Computed values

Task: estimate the rev-vdW-DF2//r2SCAN+rVV10 result for the reaction HfCl4 → HfCl3* + Cl* at a full inhibitor layer of butyltrihydroxysilane (bound by Si(nBu)(OH)3 → SiC4H11O3* + ½ H2; 5.4 per nm²) on Cu(111) (clean surface) (1.48 nm² cell) (remark: not checked against measurements; from a constrained structure, not a true saddle; includes a rearrangement of the surface; the reference layer relaxed to a lower form; the top may be a constrained point on the way into the layer).
Answer: apparent barrier (transition state vs. separated reactants) 1.59 eV and E$_{TS}$(inhibited) − E$_{TS}$(uninhibited), each at its best site 2.23 eV

Task: estimate the optB88-vdW//r2SCAN+rVV10 result for the reaction MoO2Cl2 → MoO2Cl* + Cl* (with one of the surface's O pulled off it and onto the Mo in the product's settled form) on a-HfO$_2$ with 6.7 F/nm² (1.19 nm² cell) (remark: r2SCAN+rVV10 missed its lab check on barriers; one patch of a glass that a learned potential made; the slab has a lower form).
Answer: apparent barrier (transition state vs. separated reactants) -0.77 eV

Q: What does rev-vdW-DF2//r2SCAN+rVV10 give for the reaction O-[C3H9Si]* + Si(OH)(OtBu)3 → O-Si(OtBu)3* + [C3H9Si]OH (Si(OH)(OtBu)3 = tris(tert-butoxy)(hydroxy)silane) at a full inhibitor layer of (dimethylamino)trimethylsilane (bound by SiMe3(NMe2) + H* → SiC3H9* + C2H7N; 0.7 per nm²) on methylated amorphous SiO$_2$ as a model for SiOCH, with 2.8 Si–CH$_3$ nm⁻² and 1.4 OH nm⁻² (1.45 nm² cell) (remark: not checked against measurements; a higher saddle may lie on the way; from a constrained structure, not a true saddle; one patch of a glass that a learned potential made; the slab may have a lower form)?
A: The apparent barrier (transition state vs. separated reactants) is 2.49 eV and the ΔE‡ (from the adsorbed state) is 3.37 eV.

Task: estimate the rev-vdW-DF2//r2SCAN+rVV10 result for the reaction [C9H15N2]* + Ru(EtCp)2 → EtCp* + [C9H15N2]Ru(EtCp)* (Ru(EtCp)2 = bis(ethylcyclopentadienyl)ruthenium) at a full inhibitor layer of 1,3-diisopropylimidazol-2-ylidene (bound by IiPr → C9H15N2* + ½ H2; 1.9 per nm²) on Ru(0001) (clean surface) (1.57 nm² cell) (remark: not checked against measurements; from a constrained structure, not a true saddle).
Answer: apparent barrier (transition state vs. separated reactants) 5.77 eV and ΔE‡ (from the adsorbed state) 6.34 eV

Task: estimate the rev-vdW-DF2//r2SCAN+rVV10 result for the reaction Ru(cymene)(chd) → Ru(cymene)* + chd* (Ru(cymene)(chd) = (1,3-cyclohexadiene)(p-cymene)ruthenium) at a full inhibitor layer of acetylacetone (enol) (bound by Hacac → C5H7O2* + ½ H2; 3.4 per nm²), less one molecule per cell, on pristine (100) surface of TiN (1.78 nm² cell) (remark: not checked against measurements; from a constrained structure, not a true saddle).
Answer: apparent barrier (transition state vs. separated reactants) 4.64 eV

Q: What does rev-vdW-DF2//r2SCAN+rVV10 give for the reaction [C4H9S]* + MoCl5 → Cl* + [C4H9S]MoCl4 at a full inhibitor layer of butanethiol (bound by BuSH → C4H9S* + ½ H2; 6.1 per nm²), less one molecule per cell, on W(110) (clean surface) (1.48 nm² cell) (remark: not checked against measurements; from a constrained structure, not a true saddle; the reference layer relaxed to a lower form; the top may be a constrained point on the way into the layer)?
A: The apparent barrier (transition state vs. separated reactants) is -0.54 eV.

Q: What does r2SCAN+rVV10 give for the reaction O-H* + Si3H8 → O-SiH(SiH3)2* + H2 on amorphous Al$_2$O$_3$ with 7.2 OH/nm² (1.11 nm² cell) (remark: this method missed its lab check on barriers; a higher saddle may lie on the way; an unconfirmed saddle; one patch of a glass that a learned potential made; other bonds change too; the slab has a lower form)?
A: The apparent barrier (transition state vs. separated reactants) is 0.34 eV.

Task: estimate the HSE06-D3(BJ)//r2SCAN+rVV10 result for the reaction Ge-H* + Ru(tmm)(CO)3 → Ge-Ru(CO)3(tmm·H)* (Ru(tmm)(CO)3 = tricarbonyl(trimethylenemethane)ruthenium) at a full inhibitor layer of (dimethylamino)trimethylsilane (bound by SiMe3(NMe2) + H* → SiC3H9* + C2H7N; 3.3 per nm²) on Si$_{0.5}$Ge$_{0.5}$(100) with OH on each dimer's Si and H on its Ge, on alternate sides of the row (1.22 nm² cell) (remark: not checked against measurements; a structure isn't fully relaxed; from a constrained structure, not a true saddle; one random arrangement of the alloy).
Answer: apparent barrier (transition state vs. separated reactants) 4.08 eV, ΔE‡ (from the adsorbed state) 4.56 eV and E$_{TS}$(inhibited) − E$_{TS}$(uninhibited), each at its best site 3.16 eV

Task: estimate the optB88-vdW//r2SCAN+rVV10 result for the reaction [C4H10O3P]* + Ru(tmm)(CO)3 → [C4H10O3P]Ru(tmm)(CO)2* + CO (Ru(tmm)(CO)3 = tricarbonyl(trimethylenemethane)ruthenium) at a full inhibitor layer of butylphosphonic acid (bound by BuPO3H2 + OH* → PC4H10O3* + H2O; 4.7 per nm²) on amorphous Ta$_2$O$_5$ with 4.7 OH/nm² (1.27 nm² cell) (remark: not checked against measurements; a higher saddle may lie on the way; from a constrained structure, not a true saddle; one patch of a glass that a learned potential made; the slab has a lower form).
Answer: apparent barrier (transition state vs. separated reactants) 2.04 eV and ΔE‡ (from the adsorbed state) 2.76 eV

Q: What does rev-vdW-DF2//r2SCAN+rVV10 give for the reaction [C4H9S]* + ZnEt2 → Et* + [C4H9S]ZnEt* (ZnEt2 = diethylzinc) at a full inhibitor layer of butanethiol (bound by BuSH → C4H9S* + ½ H2; 5.9 per nm²), less one molecule per cell, on bare Mo(110) (1.54 nm² cell) (remark: not checked against measurements; from a constrained structure, not a true saddle; the top may be a constrained point on the way into the layer)?
A: The apparent barrier (transition state vs. separated reactants) is 0.19 eV.